DFT results

According to HSE06 hybrid DFT, a $\mathrm{V_{F}}^{×}$ center in tetragonal Sr$_{2}$FeO$_{3}$F (space group I4mm) (simulation box of 28 atoms) has a theoretical largest spacing between adjacent energy levels near the Fermi level of 2.201 eV, a theoretical E$_{gap}$ (HOMO-LUMO) of 2.201 eV, a total magnetization of the cell of 1 μB and a largest local magnetic moment (spin contribution) of 3.987 μB. According to DFT-LDA, monoclinic Y$_{2}$Ni$_{6}$AlTl$_{3}$ (space group C2/m) has an electronic DOS in a window of about ±0.4 eV centered on the Fermi energy of 0.871 states/eV per atom. At the DFT-LDA level, a $\mathrm{V_{In}}^{×}$ center in monoclinic InAl$_{5}$As$_{6}$ (space group C2) (48-atom host supercell, chemical potentials taken from the elemental phases) (remark: doubtful: it includes the strain energy of another functional's geometry) shows an E$_{f}$ of 4.06 eV. According to r2SCAN+D3(BJ), a $\mathrm{Se_{i}}^{×}$ center in monoclinic SbSe (space group C2/m) (simulation box of 36 atoms) (remark: doubtful: the result may have an error that comes from the set-up or the analysis) has a largest displacement of a host atom of 1.975 Å. At the r2SCAN meta-GGA level, a $\mathrm{Ga_{In}}^{×}$ center (site 1 of 2) in orthorhombic ordered In$_{0.6}$Ga$_{0.4}$N (space group Imm2) (simulation box of 30 atoms) shows an average outward breathing displacement of the defect's nearest neighbours of -0.161 Å and a largest displacement of a host atom of 0.180 Å. At the PBEsol+SOC level, Na substituting for Ge in half-Heusler TiPtGe (space group F-43m) (1 in 8) (remark: doubtful) shows a total magnetization of the cell of 1.024 μB. At the DFT (PBEsol) level, rhombohedral Sc$_{3}$Fe$_{8}$Ga (space group R3m) shows a B$_{0}$ of 162 GPa. According to r2SCAN meta-GGA, Hg substituting for Ga (site 2 of 2) in MnGa2S2Se2 (space group P1) (1 in 10) has a total magnetization of the cell of 24 μB and a largest local magnetic moment (spin contribution) of 4.363 μB. According to HISS, the (100) facet of tetragonal Mg$_{2}$Pd (space group I4/mcm) (slab thickness = 9.5 Å) has a theoretical band gap of 0.00 eV. According to HSE06 hybrid DFT, the (10-10) surface of Sc3NiAl3Si2 (space group P-62m) (11.3 Å film) has an electronic DOS in a window of about ±0.2 eV centered on the Fermi energy of 0.212 states/eV per atom. At the DD-r2SCANH level, trigonal Mg$_{4}$Zn$_{4}$S$_{5}$Se$_{3}$ (space group P3m1) shows a theoretical largest spacing between adjacent energy levels near the Fermi level of 3.545 eV and a theoretical E$_{gap}$ (HOMO-LUMO) of 3.545 eV. At the HSE06 hybrid DFT level, a $\mathrm{Zr_{Zn}}$ center in zinc telluride (ZnTe) (1 out of 16) shows a substitution energy of 1.14 eV. At the DFT (PBEsol) level, a (001)-cut slab of YAl (thickness ≈ 11 Å, Si substituted for the outermost Al) shows a vacuum work function of 3.04 eV. According to HSE06 hybrid DFT, a $\mathrm{V_{Cu}}^{×}$ center (site 3 of 3) in orthorhombic MgSc$_{6}$Cu$_{5}$ (space group Cmmm) (36-atom host supercell, chemical potentials taken from the elemental phases) (remark: doubtful: it includes the strain energy of another functional's geometry) has an E$_{f}$ of 1.16 eV. At the PET-OMat-S (machine-learned potential) level, a $\mathrm{Se_{S}}$ center (site 1 of 2) in rhombohedral GaAlS$_{3}$ (space group R32) (1 out of 24) shows a substitution energy of 0.41 eV. At the HSE06 hybrid DFT level, the (010) facet of monoclinic Ni$_{3}$Si$_{4}$ (space group C2/m) (slab thickness = 3.6 Å) shows an electronic DOS in a window of about ±0.2 eV centered on the Fermi energy of 0.262 states/eV per atom. According to DFT (PBEsol), the (100) surface of CaScTaIr2 (space group I-4m2) (8.7 Å film) has a vacuum work function of 3.55 eV. At the N12 level, the (111) facet of cubic Ni$_{6}$In$_{2}$N (space group Fm$\bar{3}$m) (slab thickness = 4.3 Å) shows a vacuum work function of 4.44 eV. At the DFT (PBEsol) level, a $\mathrm{V_{Ga}}^{×}$ center (site 1 of 2) in rhombohedral In$_{2}$GaP$_{3}$ (space group R3) (simulation box of 24 atoms) (remark: doubtful: the moment doesn't fit the electron count, so bands are partly filled on this k-mesh) shows a total magnetization of the cell of 0.859 μB and a largest local magnetic moment (spin contribution) of 0.092 μB. At the r2SCAN+D3(BJ)-ATM level, the (010) surface of In2B2PAs3 (space group Cm) (3.7 Å film) shows a CBM depth below vacuum of 4.00 eV. According to r2SCAN+SOC, the (010) facet of orthorhombic PtAuGa$_{2}$ (space group Pmc2$_{1}$) (slab thickness = 12.7 Å) has a theoretical band gap of 0.00 eV. At the DFT-LDA level, the (111) surface of UAl3 (space group Pm-3m) (12.2 Å film) (remark: not the ground state; doubtful: it includes the strain energy of another functional's geometry) shows a surface energy γ of 1.76 J/m². According to DFT (PBEsol), a $\mathrm{Na_{Si}}$ center in CsCl-type ruthenium monosilicide (space group Pm$\bar{3}$m) (1 out of 16) has a substitution energy of 2.24 eV. At the DFT-LDA level, orthorhombic WRuCuNi (space group Pmmm) (remark: doubtful: it includes the strain energy of another functional's geometry) shows a mixing energy relative to WRuNi$_{2}$ and WRuCu$_{2}$ in the P4/mmm structure of 5.990 meV atom⁻¹.